Relaxed structures from a DFT study of a free-standing (101) film of 6 cation layers cut from anatase (I41/amd) TiO2; 2×1 cell, bare, doped with 1 Ce for Ti per 39 Å² cell

They can include metastable forms, forms that only their symmetry keeps from distorting, and reference structures, such as a clean host or a free molecule. Many lattices were held, and may come from another functional. Learned potentials proposed many of the starting structures, and made any amorphous part.

A film (1 Ce, 48 O and 23 Ti atoms), relaxed in r2SCAN+rVV10:
72
Lattice="7.5494 0 0 1.8873 5.1251 0 0 0 34" pbc="T T F"
O 3.771 3.155 7.015
O 7.546 3.154 7.016
O 3.772 0.14 7.665
O 7.547 0.14 7.666
Ti 3.772 4.754 7.88
Ti 7.547 4.754 7.879
O 1.885 1.592 8.42
O 5.659 1.592 8.419
Ti 3.772 1.976 8.43
Ti 7.546 1.975 8.431
O 3.772 3.816 9.385
O 7.547 3.817 9.385
O 3.772 1.57 10.471
O 7.547 1.57 10.472
Ti 3.772 3.32 11.315
Ti 7.546 3.317 11.313
O 1.884 3.725 11.396
O 5.66 3.725 11.395
O 1.885 0.092 11.946
O 5.659 0.093 11.945
Ti 3.773 0.465 12.031
Ti 7.546 0.462 12.038
O 3.772 2.276 12.854
O 7.547 2.277 12.856
O 3.773 0.088 13.987
O 7.546 0.087 13.991
Ti 3.773 1.891 14.78
Ti 7.547 1.886 14.776
O 1.884 2.276 14.889
O 5.661 2.276 14.888
O 3.772 3.758 15.451
O 7.547 3.758 15.454
Ti 1.884 4.129 15.576
Ti 5.661 4.137 15.559
O 3.771 0.832 16.346
O 7.55 0.83 16.348
O 1.887 3.775 17.503
O 5.657 3.779 17.491
Ti 3.772 0.476 18.274
Ti 7.548 0.468 18.263
O 1.885 0.852 18.393
O 5.661 0.852 18.383
O 3.772 2.328 18.963
O 7.548 2.332 18.953
Ti 1.882 2.703 19.101
Ti 5.663 2.717 19.055
O 5.659 4.527 19.846
O 1.891 4.532 19.852
O 5.669 2.346 20.979
O 1.875 2.351 21.02
Ti 1.894 4.18 21.769
Ti 5.655 4.176 21.791
O 3.775 4.575 21.892
O 7.551 4.551 21.887
O 3.769 0.905 22.458
O 7.555 0.913 22.506
Ti 5.666 1.31 22.52
Ti 1.894 1.298 22.633
O 5.624 3.074 23.345
O 1.947 3.127 23.355
O 5.592 0.837 24.453
O 1.927 0.954 24.595
O 7.536 3.061 25.215
Ti 1.862 2.735 25.282
Ti 5.674 2.64 25.357
O 3.81 3.154 25.408
Ti 7.523 5.007 25.979
O 1.718 4.491 26.314
O 5.854 4.324 26.494
Ce 3.798 5.046 26.582
O 5.643 1.508 26.817
O 1.917 1.902 26.985

A film (1 Ce, 48 O and 23 Ti atoms), relaxed in r2SCAN+rVV10:
72
Lattice="7.5494 0 0 1.8873 5.1251 0 0 0 34.1" pbc="T T F"
O 3.771 3.077 6.996
O 7.543 3.078 6.998
O 3.769 0.066 7.646
O 7.543 0.066 7.645
Ti 3.768 4.678 7.854
Ti 7.544 4.678 7.861
O 1.881 1.517 8.4
O 5.657 1.515 8.405
Ti 3.769 1.898 8.416
Ti 7.544 1.9 8.415
O 3.767 3.747 9.363
O 7.545 3.742 9.367
O 3.768 1.5 10.451
O 7.545 1.496 10.458
Ti 3.767 3.248 11.283
Ti 7.546 3.247 11.296
O 1.882 3.655 11.379
O 5.656 3.654 11.375
O 1.88 0.022 11.93
O 5.658 0.021 11.927
Ti 3.768 0.384 12.026
Ti 7.544 0.393 12.025
O 3.767 2.212 12.83
O 7.545 2.208 12.84
O 3.773 0.026 13.964
O 7.536 0.023 13.988
Ti 3.759 1.834 14.73
Ti 7.549 1.831 14.765
O 1.88 2.226 14.868
O 5.655 2.217 14.868
O 3.76 3.699 15.428
O 7.549 3.696 15.463
Ti 1.883 4.085 15.576
Ti 5.651 4.051 15.566
O 3.744 0.78 16.31
O 7.566 0.781 16.339
O 1.906 3.75 17.541
O 5.626 3.717 17.456
Ti 3.755 0.472 18.191
Ti 7.557 0.473 18.278
O 5.653 0.874 18.305
O 1.884 0.864 18.414
O 3.758 2.303 19.037
O 7.555 2.31 19.029
Ti 1.879 2.747 19.15
Ti 5.651 2.66 19.097
O 5.723 4.493 19.713
O 1.808 4.584 19.87
O 5.655 2.257 21.071
O 1.905 2.541 21.144
O 3.619 4.972 21.819
Ti 1.899 4.344 21.872
Ce 5.61 4.323 21.876
O 7.675 4.775 22.05
O 3.754 1.224 22.772
O 7.567 1.165 22.786
Ti 5.746 1.439 22.836
Ti 1.885 1.625 22.796
O 1.928 3.326 23.551
O 5.684 3.098 23.716
O 5.645 0.825 24.723
O 1.893 0.954 24.698
Ti 1.9 2.746 25.695
Ti 5.664 2.717 25.686
O 3.778 3.128 25.668
O 7.564 3.097 25.713
Ti 3.782 5.092 26.186
Ti 7.548 5.063 26.242
O 1.907 4.582 26.443
O 5.655 4.551 26.442
O 5.652 1.534 27.104
O 1.92 1.558 27.081

A film (1 Ce, 48 O and 23 Ti atoms), relaxed in r2SCAN+rVV10:
72
Lattice="7.5494 0 0 1.8873 5.1251 0 0 0 34.4" pbc="T T F"
O 3.772 3.155 6.989
O 7.545 3.155 6.991
O 3.772 0.141 7.64
O 7.546 0.141 7.639
Ti 3.772 4.754 7.852
Ti 7.547 4.755 7.856
O 1.884 1.593 8.393
O 5.66 1.592 8.395
Ti 3.772 1.976 8.406
Ti 7.547 1.977 8.405
O 3.771 3.819 9.358
O 7.548 3.816 9.361
O 3.771 1.572 10.445
O 7.547 1.571 10.449
Ti 3.771 3.321 11.286
Ti 7.547 3.322 11.293
O 1.885 3.728 11.371
O 5.66 3.728 11.37
O 1.884 0.096 11.923
O 5.66 0.095 11.921
Ti 3.772 0.465 12.011
Ti 7.548 0.469 12.008
O 3.771 2.281 12.826
O 7.548 2.278 12.835
O 3.776 0.094 13.96
O 7.541 0.09 13.971
Ti 3.771 1.896 14.748
Ti 7.547 1.892 14.764
O 1.882 2.281 14.865
O 5.661 2.284 14.863
O 3.769 3.766 15.423
O 7.548 3.76 15.438
Ti 1.885 4.142 15.539
Ti 5.658 4.139 15.544
O 3.77 0.847 16.312
O 7.551 0.824 16.335
O 1.888 3.767 17.492
O 5.649 3.793 17.457
Ti 3.775 0.498 18.237
Ti 7.547 0.467 18.267
O 1.879 0.859 18.372
O 5.668 0.873 18.354
O 7.55 2.335 18.922
O 3.767 2.338 18.983
Ti 5.666 2.736 19.05
Ti 1.877 2.721 19.053
O 5.679 4.577 19.783
O 1.891 4.496 19.862
O 5.735 2.433 20.946
O 1.754 2.262 21.065
Ti 5.631 4.197 21.719
Ti 1.881 4.043 21.8
O 3.755 4.449 21.786
O 7.603 4.48 21.819
O 3.667 0.892 22.397
Ti 1.874 1.233 22.629
Ce 5.709 1.365 22.845
O 7.7 0.585 22.876
O 5.704 3.385 23.424
O 1.859 2.964 23.51
O 2.135 0.781 24.652
O 5.545 0.94 25.058
Ti 1.958 2.678 25.508
O 3.846 3.05 25.712
O 7.533 3.074 25.723
Ti 5.707 2.644 26.076
Ti 3.843 5.046 26.177
O 1.933 4.519 26.319
Ti 7.589 4.973 26.429
O 5.689 4.491 26.724
O 1.854 1.541 26.976
O 5.786 1.444 27.411

A film (1 Ce, 48 O and 23 Ti atoms), relaxed in r2SCAN+rVV10:
72
Lattice="7.5494 0 0 1.8873 5.1251 0 0 0 34.1" pbc="T T F"
O 3.763 3.024 7.003
O 7.54 3.023 6.99
O 3.763 0.015 7.64
O 7.54 0.016 7.64
Ti 7.537 4.625 7.836
Ti 3.766 4.627 7.86
O 1.879 1.462 8.405
O 5.65 1.465 8.4
Ti 3.766 1.849 8.422
Ti 7.538 1.841 8.42
O 3.767 3.694 9.369
O 7.536 3.705 9.351
O 7.542 1.461 10.44
O 3.758 1.453 10.472
Ti 3.773 3.216 11.299
Ti 7.531 3.207 11.252
O 1.876 3.612 11.373
O 5.652 3.626 11.371
O 7.53 5.109 11.916
Ti 7.531 0.323 12.043
Ti 3.771 0.365 12.041
O 3.771 5.105 11.955
O 3.796 2.179 12.846
O 7.509 2.182 12.81
O 9.391 5.114 13.937
O 3.789 0.018 14.047
Ti 7.525 1.85 14.679
Ti 3.778 1.849 14.781
O 1.877 2.261 14.79
O 5.656 2.242 14.928
O 3.781 3.693 15.526
O 7.526 3.691 15.522
Ti 1.87 4.026 15.604
Ti 5.649 4.126 15.652
O 7.638 0.751 16.19
O 3.675 0.858 16.384
O 1.859 3.649 17.55
O 5.699 3.943 17.656
Ce 7.513 0.597 18.328
Ti 3.79 0.615 18.351
O 5.508 1.248 18.36
O 2.025 1.04 18.637
O 3.791 2.616 19.271
O 7.535 2.607 19.284
Ti 5.671 3.004 19.334
Ti 1.972 2.826 19.395
O 5.732 4.746 20.054
O 1.877 4.558 20.181
O 5.662 2.474 21.245
O 1.893 2.379 21.279
Ti 1.889 4.232 22.097
Ti 5.678 4.26 22.076
O 3.789 4.61 22.164
O 7.557 4.623 22.172
O 3.791 0.991 22.726
O 7.552 0.973 22.729
Ti 1.895 1.37 22.819
Ti 5.672 1.411 22.784
O 5.679 3.159 23.632
O 1.895 3.123 23.657
O 1.899 0.881 24.745
O 5.67 0.909 24.72
Ti 1.899 2.734 25.69
Ti 5.674 2.737 25.683
O 3.787 3.118 25.701
O 7.56 3.122 25.69
Ti 7.56 5.086 26.221
Ti 3.786 5.08 26.252
O 1.895 4.569 26.451
O 5.676 4.573 26.45
O 1.894 1.558 27.11
O 5.679 1.557 27.093

A film (1 Ce, 48 O and 23 Ti atoms), relaxed in r2SCAN+rVV10:
72
Lattice="7.5494 0 0 1.8873 5.1251 0 0 0 34.1" pbc="T T F"
O 3.78 3.007 6.977
O 7.507 3.016 7.018
O 3.765 0.007 7.647
O 7.526 0.018 7.61
Ti 3.746 4.612 7.795
Ti 7.548 4.629 7.87
O 1.861 1.459 8.368
O 5.655 1.45 8.445
Ti 3.749 1.816 8.426
Ti 7.538 1.855 8.433
O 3.704 3.72 9.327
O 7.598 3.688 9.378
O 3.717 1.462 10.405
O 7.565 1.466 10.539
Ti 3.75 3.229 11.194
Ti 7.551 3.247 11.327
O 5.649 3.676 11.279
O 1.885 3.647 11.463
O 1.865 0.005 12.01
O 7.555 5.118 12.011
Ti 3.748 0.316 12.085
Ti 7.539 0.418 12.123
O 3.891 2.161 12.699
O 7.435 2.273 12.905
O 5.627 5.044 14.031
O 7.588 0.219 14.164
Ce 3.738 1.966 14.828
Ti 7.562 1.997 14.866
O 1.73 2.639 14.877
O 5.798 2.422 15.173
O 3.759 3.986 15.79
O 7.559 4.026 15.779
Ti 1.896 4.38 15.842
Ti 5.74 4.196 15.937
O 7.627 1.015 16.568
O 3.746 0.827 16.688
O 5.669 3.788 17.807
O 1.884 3.882 17.764
Ti 7.566 0.553 18.547
Ti 3.771 0.528 18.588
O 1.892 0.919 18.689
O 5.673 0.909 18.672
O 3.775 2.385 19.253
O 7.562 2.402 19.251
Ti 1.892 2.813 19.337
Ti 5.67 2.758 19.377
O 1.9 4.601 20.131
O 5.666 4.567 20.157
O 1.894 2.406 21.271
O 5.668 2.383 21.292
Ti 1.896 4.207 22.095
Ti 5.667 4.204 22.108
O 3.781 4.579 22.186
O 7.557 4.576 22.191
O 3.78 0.943 22.742
O 7.558 0.947 22.737
Ti 5.671 1.344 22.831
Ti 1.894 1.357 22.81
O 1.896 3.103 23.658
O 5.668 3.099 23.67
O 1.892 0.856 24.744
O 5.67 0.851 24.754
Ti 1.894 2.693 25.7
Ti 5.668 2.695 25.707
O 3.781 3.078 25.713
O 7.556 3.078 25.717
Ti 3.78 5.042 26.248
Ti 7.556 5.04 26.261
O 1.894 4.53 26.467
O 5.667 4.529 26.468
O 1.894 1.515 27.115
O 5.667 1.515 27.123
